Computed values

Q: What does rev-vdW-DF2 give for an ordered monolayer of the phosphonic acid C6H7O3P (R-PO(OH)2 → RPO3* + H2, R = phenyl) on clean Ni(111) (grafting density 3.85 molecules/nm², 2 per simulation cell)?
A: The mean molecule–substrate bond count is 4 per molecule and the average O–Ni bond length (molecule–surface) is 1.99 Å.

Q: What does r²SCAN+rVV10 give for the etch step (*Ge)GeF3 + H2O(g) → *GeH + GeF3(OH)(g) (H2O breaking the last Ge-Ge back bond; once the site has reacted with 2 F2) on F-terminated Ge(100)-(2×1) (one F per dimer atom) (simulation cell of 1.28 nm²) (remark: other bonds change too; the saddle covers only a later part of the step)?
A: The outward dipole moment of the cell at the TS relative to the unreacted surface is 0.61 e Å, the Hirshfeld charge at the saddle point on the O atom taking part in the reaction is -0.17 e and the Hirshfeld charge at the saddle point on the H atom taking part in the reaction is 0.06 e.

Q: What does HSE06 give for the Mg_Al-Ti_Al associate in aluminum nitride AlN (charge -1, spin 1/2, about Cs symmetry, nucleus: Ti with 4 N at 1.90 to 2.09 Å, part of the defect and with the most spin) (remark: transition-metal guests' couplings missed their lab check; much of the isotropic part may be the PAW potential's error; the orbital term is left out, and may be large)?
A: The smallest-magnitude principal value of the ⁴⁷Ti hyperfine tensor is 22.3 MHz, the principal value of A(⁴⁷Ti) with the second-largest magnitude is 23.0 MHz, the principal titanium-47 hyperfine parameter of greatest magnitude is 70.6 MHz and the a_iso^core(⁴⁷Ti) is 55.2 MHz.

Task: estimate the PBE0-D3(BJ)/SMD//B3LYP-D4 result for Si–Br bond rupture by F⁻(aq) in the post-halogen-etch silicon model cluster Si(SiH3)3–Br (etchant 1 mol dm⁻³, 1 additional explicit solvent water, associative mechanism) (remark: this method missed its lab check; no saddle was found, so a constrained structure stands in for it; in ωB97M-V/SMD it lies below a neighboring minimum, so is no barrier from that side; with so few waters the separated reactants lie too high, so the etchant seems too reactive).
Answer: relative Gibbs energy of TS1 (Si-F formation, 25 °C, separated reactants taken as zero) 24.0 kJ/mol

Task: estimate the HSE06 on r²SCAN geometries result for Zn2SnO4 (P4122) with Sb on 12.5% of the Zn sites (3.1×10²¹ cm⁻³) (periodic array of neutral dopants, site beside 4 O, at the undoped r2SCAN lattice, site symmetry 2, no spin-orbit coupling) (remark: not checked against measurements; its carriers are neither clearly free nor bound; the conduction band edge is ill-defined).
Answer: energy shift on doping of the lowest component of the split conduction band minimum -2.740 eV, spectral weight (split conduction band edge, lowest level) 39 %, shift of the second-lowest split CBM level upon doping 0.475 eV and CB-edge spectral weight in the 2nd-lowest split level 55 %

Q: What does LDA give for a bilayer of H-WSTe (S-W-Te from the bottom) on H-WSTe (Te-W-S from the bottom) in AbA BaB stacking (stacking notation starts at the bottom, capitals mark anions) (remark: not checked against measurements)?
A: The E_VBM − E_vac (top side) is -3.794 eV and the E_CBM − E_vac (top side) is -3.397 eV.

Q: What does rev-vdW-DF2 give for CoH(PF3)2 adsorbed on CoSi2(110) exposing both Co and Si atoms?
A: The net Bader charge of the adsorbate is -0.45 e, the ΔΦ upon adsorption (1 adsorbate per 1.21 nm²) is 0.34 eV and the ω_max of the adsorbate (harmonic) is 1498 cm^-1.

Task: estimate the RPBE result for a Ga DB (As_2O back-bonded) near Al2O3/In0.5Ga0.5As(001) with cation termination (0.5 Å into the In0.5Ga0.5As from interface 2, the lower cation-terminated (001) face of In0.5Ga0.5As against Al2O3, total charge 0, reaction: Ga• + H2S → Ga-SH + H) (remark: one path at one site in one model; the released atom ends up bonded, not free; not checked against measurements).
Answer: forward activation energy 0.96 eV